Crystal, Space group, System, Functional, Remark, Result
GaRuZr, Imma, -, HSE06, -, average DOS within approximately ±0.2 eV of the Fermi level 0.734 states/eV per atom
AlLuIn2S6, R3, at the lattice parameters of Y2LuAlS6, PBEsol, without LO-TO splitting, highest optical phonon frequency at Γ 317 cm^-1
ZnHgMg2Te4, Pmm2, under biaxial strain of -0.8% in the (100) plane, LDA, -, volume per atom 31 Å^3/atom
CdZnLi2Rb2Se4, C222, -, PBEsol, -, incompressibility 26 GPa
PdBaN, P42/mmc, -, PBEsol, -, computed energy gap 0.0 eV
AlNi6Hf, P-6m2, -, HSE06, -, formation energy from the elements -0.4 eV per atom
AlMg4Ir4B, C2/m, -, PET-OMAD-S (machine-learned potential), -, lowest q = 0 optical phonon frequency ν_opt (minus sign if imaginary) 47.36 cm^-1
Tl2ICl, Amm2, -, rVV10, -, volume per atom 36 Å^3/atom
HfCdN2, R-3m, under biaxial strain of +1.6% in the (0001) plane, r2SCAN, doubtful: two programs disagree under PBEsol, low-frequency dielectric constant 89
PdAu, P-6m2, -, EAM (force field), -, volume per atom 16 Å^3/atom
Cu3Au-type InNi3, -, under uniaxial strain of +2.4% in the [001] direction, LDA, -, net spin moment 0.2 μB per atom
WAl, Pmma, -, HSE06, -, computed energy gap 0.0 eV
HgZn4Te5, I-4m2, at 2 GPa, r2SCAN, without LO-TO splitting, highest optical phonon frequency at Γ 203 cm^-1
In3AsSb2, I-4m2, -, OFR2, -, computed energy gap 0.0 eV
AlScN2, P3m1, -, r2SCAN, -, a 3.323 Å; c-axis lattice parameter 5.184 Å; ρ 3.348 g/cm^3; average nearest-neighbor distance 1.939 Å; minimum first-shell coordination distance d_min of Al 1.874 Å; distance from Al to its farthest first-shell neighbor 1.982 Å
L12 Al3Ta, -, -, r2SCAN, -, second-order elastic constant C44 98.80 GPa; VRH Poisson's ratio 0.276; longitudinal sound velocity vl (polycrystalline) 5.808 km s⁻¹; isotropic aggregate VS 3.232 km s⁻¹; Debye temperature derived from elastic moduli 428.6 K
K6OPo2, P-3m1, -, PET-MAD-S 1.6 (machine-learned potential), -, lowest q = 0 optical phonon frequency ν_opt (minus sign if imaginary) 48.67 cm^-1
Pb2CsFrF6, Fm-3m, -, PET-MAD-S 1.6 (machine-learned potential), -, lowest q = 0 optical phonon frequency ν_opt (minus sign if imaginary) -50.89 cm^-1
Sr2GeSiN4, I-4, -, PBEsol, -, incompressibility 127 GPa
Sr4Br3Cl5, Pm, -, r2SCAN, -, formation energy from the elements -2.7 eV per atom
Nb2TaGe6, C222, -, r2SCAN, -, formation energy from the elements -0.3 eV per atom
InNb4C2Se, P-6m2, -, PBEsol, -, incompressibility 183 GPa
In2Ca2S5, P-3m1, "+1.6% (0001) biaxial strain, out-of-plane dimension fixed", HSE06+D3, -, average nearest-neighbor distance 2.558 Å; minimum first-shell coordination distance d_min of In 2.366 Å; distance from In to its farthest first-shell neighbor 2.559 Å
ZnSn3O4, Amm2, -, HSE06+D3, -, a 3.880 Å; b 7.419 Å; c-axis lattice parameter 9.671 Å; ρ 5.791 g/cm^3; average nearest-neighbor distance 2.092 Å; minimum first-shell coordination distance d_min of Zn 1.988 Å